Simulation summary

triclinic Al7CaCu4Pb in P1 (pair in the far arrangement) was studied in SCAN+rVV10 (remark: doubtful: the cells may differ in a second way, such as a distortion that only some of them made, so their differences needn't come from the stated change), where its D(E) averaged from about 0.4 eV below to about 0.4 eV above EF equals 0.276 states/eV per atom.
orthorhombic Al2AuMg8 in Immm was studied in rev-vdW-DF2, where its D(E) averaged from about 0.4 eV below to about 0.4 eV above EF equals 0.346 states/eV per atom.
A substitutional P impurity at the S site (PS) (site 2 of 4) in triclinic Hf2S2SeTe in P1 (sublattice concentration 1/8) was studied in LDA, where its D(E) averaged from about 0.4 eV below to about 0.4 eV above EF equals 0.230 states/eV per atom.
Within HSE06, orthorhombic Hf2NbSi8Ti in C222 is found to have a D(E) averaged from about 0.4 eV below to about 0.4 eV above EF of 0.199 states/eV per atom.
rhombohedral Cr9Mo2W2 in R3m was studied in PBEsol, where its D(E) averaged from about 0.4 eV below to about 0.4 eV above EF equals 1.149 states/eV per atom and its ΔE_mix vs. R-3m W4Cr9 and R-3m Mo4Cr9 equals -0.073 meV/atom.
tetragonal CsFe2Sb2 in I4/mmm was studied in TM (remark: doubtful: the cells may differ in a second way, such as a distortion that only some of them made, so their differences needn't come from the stated change), where its D(E) averaged from about 0.4 eV below to about 0.4 eV above EF equals 0.592 states/eV per atom, its electron spin polarization in an energy window around EF equals 11.27 % and its highest spin magnetic moment among all atomic sites equals 2.036 Bohr magnetons.
Within HSE12, Hf substituting for Zr in ScZr2Al in P4/mmm (12.5% Hf) is found to have a D(E) averaged from about 0.4 eV below to about 0.4 eV above EF of 0.792 states/eV per atom.
MgY2Ni in P4/mmm was studied in PBEsol, where its D(E) averaged from about 0.4 eV below to about 0.4 eV above EF equals 0.787 states/eV per atom, its Hill-averaged shear modulus GH equals 26.84 GPa, its polycrystalline Young's modulus (Hill) equals 69.50 GPa, its elastic modulus C11 equals 110.1 GPa, its elastic modulus C12 equals 37.29 GPa and its elastic modulus C13 equals 44.31 GPa.